a single Ga adatom on Cu(100) was studied in r2SCAN+rVV10 (remark: this method missed its lab check on metal adatoms), where its adatom binding energy relative to the free atom (negative = bound) equals -3.416 eV.